{"compound": "trigonal Au7Sn2C", "space_group": "#147", "method": "DFT-r2SCAN", "net magnetic moment μ [Bohr magnetons per atom]": 0.00}
{"compound": "cubic Sr4Bi6O19", "space_group": "#197", "method": "r2SCAN+rVV10", "shear modulus G [GPa]": 34, "tensile modulus [GPa]": 83}
{"compound": "monoclinic Rb3Mg4Ga4NOF24", "space_group": "#8", "method": "DFT-r2SCAN", "net magnetic moment μ [Bohr magnetons per atom]": 0.00}
{"compound": "orthorhombic PON", "space_group": "#24", "method": "diffusion Monte Carlo on cohesion (with LDA's fixed nodes)", "DMC cohesive energy [eV per atom]": 4.90}